First-principles data

compound, symmetry, functional, net spin moment [μ_B/atom]
Cl6Mn2Na, "C2/m, monoclinic", r²SCAN+U, 1.00
Cs2RuCl2F4, Fmmm, DFT-r2SCAN, 0.00